Computed values

| Compound | Symmetry | Theory | Result |
|---|---|---|---|
| Zr6Rb2O13 | C2/m | DFT-r2SCAN | density of states effective mass for electrons 7.3 m0; effective density of states at the conduction band edge at 300 K 4.9e+20 cm^-3; energy difference between the first and second conduction bands 0.00 eV; hole effective mass mp* 12 m0; m*_DOS,h 12 m0; NV (300 K) 1.1e+21 cm^-3 |
| In2Pb3Cl8 | C2/m | r²SCAN+rVV10 | formation energy per atom -1.22 eV per atom |
| ZrNi2Na2S4 | P-1 | DFT-r2SCAN | ⟨V_Bader⟩(Na) 9.4 Å3; ⟨V_Bader⟩(Ni) 12.1 Å3; ⟨V_Bader⟩(Zr) 12.4 Å3; ⟨V_Bader⟩(S) 26.7 Å3 |
| AgHI | C2/m | DFT-HSE06 | computed band-gap energy 3.25 eV |
| Bi3AuSr | Pmn21 | r²SCAN+rVV10 | mean atomic volume 31.3 Å^3/atom |
| SnCs2Sb2 | Ibam | DFT-HSE06 | computed min. direct gap 1.41 eV; computed band gap with SOC 1.23 eV; computed spin-orbit-corrected direct band-gap energy 1.37 eV |
| La3Ge7 | Cmmm | DFT-r2SCAN | product of resistivity and electron mean free path along the least favourable axis 41.9 ×10⁻¹⁶ Ω m² |
| PuSrO3 | Imma | r²SCAN shifted to the HSE06 gap | refractive index na at 589 nm 2.00; index of refraction along b at a wavelength of 589 nm 2.18; n (E ∥ c, λ = 589 nm) 2.04 |